Calculated properties

crystal & space group & case & theory & remark & formation enthalpy [eV/atom] \\
\hline
tetragonal Ca2 O4 Zr1 & I4/mmm & - & SevenNet-l3i5 (machine-learned potential) & - & -3.0 \\
orthorhombic Mo1 Se8 V1 W2 & Imm2 & - & r²SCAN+D3(BJ) & - & -0.7 \\
monoclinic Mg1 S2 Zn1 & Cc & - & PBEsol & - & -1.1 \\
orthorhombic As1 La2 Sb1 & Imma & - & OFR2 & doubtful: it includes the strain energy of another functional's geometry & -1.6 \\
trigonal Al2 Ba1 O8 Sn2 & P$\bar{3}$ & - & HSE06 & doubtful: it includes the strain energy of another functional's geometry & -2.4 \\
MgPt5Pd2 & I4/mmm & - & SOGGA11 & - & -0.3 \\
tetragonal Ba1 Na2 Se4 Si1 & I$\bar{4}$2m & - & PET-OMat-S (machine-learned potential) & - & -1.2 \\
trigonal Hg2 Pb3 S6 Sn1 & P3m1 & - & HSE06 & doubtful: it includes the strain energy of another functional's geometry & -0.3 \\
triclinic Br2 I2 O1 W1 & P$\bar{1}$ & P$\bar{1}$ chemical order, 71% hetero-pairs & r²SCAN+rVV10 & - & -1.1 \\
tetragonal N1 Ta1 V1 & P4/nmm & - & RPA@r²SCAN & - & -0.9 \\
CaBePH & P3m1 & - & r²SCAN & - & -0.9 \\
triclinic Au1 Cd1 F5 & P$\bar{1}$ & - & PBEsol & - & -1.5 \\
Nb3CrAl2B2 & P3m1 & - & LDA & doubtful: it includes the strain energy of another functional's geometry & -0.3 \\
C6H8N2O2S & P21/c & - & r²SCAN+D3(BJ) & doubtful: it includes the strain energy of another functional's geometry & -0.3 \\
rhombohedral Al2 B1 C1 Co6 & R$\bar{3}$m & - & PET-OMat-S (machine-learned potential) & - & -0.3 \\
hexagonal Ag2 Ca1 Ga3 & P6/mmm & - & PBEsol & - & -0.3 \\
hexagonal Cd1 Hg1 Te2 & P6$_{3}$mc & - & PBEsol & - & -0.3 \\
orthorhombic Hg2 Mg1 S1 Se2 & Cmc2$_{1}$ & - & mBEEF & - & -0.6 \\
Rb2LaLuTe4 & P2/m & - & HSE06 & doubtful: it includes the strain energy of another functional's geometry & -1.6 \\
ScTaCo & P4/nbm & - & HSE06 & doubtful: it includes the strain energy of another functional's geometry & 0.0 \\
trigonal In$_{2}$O (indium suboxide) & P$\bar{3}$m1 & - & HSE06 & doubtful: it includes the strain energy of another functional's geometry & -0.6 \\
hexagonal Fe6 Si1 Zn1 & P$\bar{6}$m2 & - & PBEsol & - & -0.1 \\
monoclinic Pt1 Sn2 Te8 Ti1 & Cm & - & SCAN+rVV10 & doubtful: it includes the strain energy of another functional's geometry & -0.3 \\
LiHgSeH & R-3m & - & r²SCAN & - & -0.4 \\
tetragonal C1 Hf4 O1 & I4$_{1}$md & - & HSE06 & doubtful: it includes the strain energy of another functional's geometry & -1.2 \\
orthorhombic Cd1 Hg3 S1 Te3 & Amm2 & - & MACE-MPA-0 (machine-learned potential) & - & -0.3 \\
LiAlW2O8 & P-3m1 & - & LDA & doubtful: it includes the strain energy of another functional's geometry & -2.6 \\
monoclinic Ge1 Se3 Sn2 & C2/m & atomic ordering with C2/m symmetry & PBEsol & - & -0.4 \\
hexagonal Al3 Pd2 Y1 & P6/mmm & - & r²SCAN-L & - & -0.8 \\
tetragonal Mn4 Mo5 V1 & P4/mmm & - & r²SCAN & doubtful: a missing or small moment may come from starting with too little spin, or none & 0.2 \\
Sc4BAs2 & I4/mmm & - & HSE06 & doubtful: it includes the strain energy of another functional's geometry & -1.0 \\
trigonal N1 Ni6 & P$\bar{3}$1m & - & TM & doubtful: it includes the strain energy of another functional's geometry & 0.1 \\